{"compound": "MoSeTe", "space_group": "P63mc", "system": "sheet, 1 layer", "method": "r2SCAN+D3(BJ)", "mean nearest-neighbour distance [Å]": 2.599, "thickness d from the bottommost to the topmost atom [Å]": 3.459, "a [Å]": 3.420}
{"compound": "YCo₄Sn₆(001)", "space_group": "I4̄2m", "system": "9.3 Å thick film", "method": "r2SCAN meta-GGA", "mean nearest-neighbour distance [Å]": 2.576, "slab thickness between the outermost nuclei [Å]": 8.915, "closest atom–atom distance [Å]": 2.476}